Computed values

mBEEF gives 2H-tantalum disulfide a D(E) averaged from about 0.4 eV below to about 0.4 eV above EF of 0.621 states/eV per atom.
optB88-vdW predicts that a neutral V_In center (site 2 of 4) in In6P5As [Pmm2] (24-atom simulation cell, with respect to the elemental phases) (remark: doubtful: it includes the strain energy of another functional's geometry) has a defect formation energy of 3.75 eV.
HSE06 gives an In_Ga center (next to 4 N) in Ga2AlN2P [P3m1] (1 out of 8) a D(E) averaged from about 0.4 eV below to about 0.4 eV above EF of 0.044 states/eV per atom.
BEEF-vdW gives the (010) face of TiCo3Al2 [Cmmm] (18.3 Å thin film) (remark: doubtful) a WF of 4.88 eV.
PBEsol gives a P_O center (site 1 of 3) in Mg5ZnO6 [R32] (1 out of 24) a theoretical largest energy gap near the Fermi level of 1.217 eV and a theoretical ε(lowest unoccupied) − ε(highest occupied) of 0.306 eV.
PBEsol gives a Ni_Co center in Ru5Co [P-3m1] (with 25% nickel) a unit-cell edge length a of 2.673 Å, a cell parameter along the c axis of 25.02 Å, an avg. dopant–NN distance (12 neighbors) of 2.614 Å and a change in cell volume per atom of 0.110 %.
r2SCAN+rVV10 gives a neutral Co_S center (3-fold site) in Co4InS8 [F-43m] (26-atom supercell) a D(E) averaged from about 0.4 eV below to about 0.4 eV above EF of 0.554 states/eV per atom, a spin polarization near EF of -7.15 %, a total spin magnetic moment of the cell of 2.247 μ_B and a largest local magnetic moment (spin contribution) of 2.060 μ_B.
PBEsol predicts that Hg substituting for Al in Ni5Al [P-62m] (1 in 6) has a D(E) averaged from about 0.4 eV below to about 0.4 eV above EF of 1.431 states/eV per atom, a spin polarization near EF of -25.54 %, a total spin magnetic moment of the cell of 7.005 μ_B and a largest local magnetic moment (spin contribution) of 0.289 μ_B.
vdW-DF3-opt1 predicts that Li2PbGeS2Se2 [P2] (remark: doubtful: it includes the strain energy of another functional's geometry) has a ΔEf of -0.84 eV per atom.
SG4 predicts that an Al_In center (next to 3 Co and 3 Cu) in CoCuIn3 [P3m1] (1 out of 18) has a D(E) averaged from about 0.4 eV below to about 0.4 eV above EF of 0.426 states/eV per atom.
HSE06 gives a (001) slab of Y5InTe4 (approximately 9 Å thick, indexed in the ordered unit cell, with Ga on the outermost In sites) a WF of 3.04 eV.
LDA gives the (11-20) face of Al2PAs [P-6m2] (5.5 Å thin film) (remark: doubtful: it includes the strain energy of another functional's geometry) a surface energy per unit area of 0.65 J m-2.
LDA predicts that a Fe_Cr center (12-fold site) in Cr23C6 [Fm-3m] (1 out of 23) (remark: doubtful: it includes the strain energy of another functional's geometry) has a substitution energy of -0.81 eV.
r2SCAN+SOC gives a neutral V_Sb center (site 2 of 2) in Sr8Sb5Te [I-4] (28-atom simulation cell, with respect to the elemental phases) (remark: doubtful: it includes the strain energy of another functional's geometry) a defect formation energy of 1.88 eV.
HSE06 gives SnGe7 [Imm2] a D(E) averaged from about 0.4 eV below to about 0.4 eV above EF of 0.031 states/eV per atom.
r2SCAN gives an In_Zn center (site 2 of 2) in Hf2Zn3Ga [Fmmm] (1 out of 18) a substitution energy of 0.51 eV.
r2SCAN gives a neutral Hf vacancy (next to 2 S and 4 Se) in a sheet of Hf2TaSSe5 (27-atom cell, from the pure elements) a defect formation energy of 5.42 eV.
PBEsol gives the (11-20) face of MgCd2STe2 [P3m1] (8.8 Å thin film) an ionization energy of 5.67 eV.
HSE06 predicts that a neutral C vacancy (site 3 of 4) in Ta6WC7 [C2/m] (56-atom cell) has a D(E) averaged from about 0.4 eV below to about 0.4 eV above EF of 0.285 states/eV per atom.
PBEsol gives a neutral Zr_Ba center (site 2 of 2) in Ba3ZrTi2O9 [P-3m1] (30-atom supercell) (remark: doubtful: the moment doesn't fit the electron count, so bands are partly filled on this k-mesh) a total spin magnetic moment of the cell of 0.751 μ_B and a largest local magnetic moment (spin contribution) of 0.211 μ_B.
r2SCAN+SOC predicts that the (010) face of Ba3Ag2Sn2 [C2/m] (7.4 Å thin film) (remark: doubtful: it includes the strain energy of another functional's geometry) has a surface energy per unit area of 0.66 J m-2.
HSE06 gives BiSbIn2O6 [R3] a ΔEf of -1.39 eV per atom.
Stillinger-Weber (force field) gives CdZn4S3Te2 [Imm2] a GH of 28.44 GPa, an E_VRH of 76.33 GPa, a VRH Poisson's ratio of 0.342, a longitudinal wave speed cL in a polycrystal of 4.872 km s⁻¹, a transverse wave speed cT in a polycrystalline solid of 2.389 km s⁻¹ and a ΘD (elastic) of 276.3 K.
HSE06 predicts that AgCoF4 [Cmmm] (remark: not the ground state) has a magnetic moment per atom of 0.67 μ_B/atom.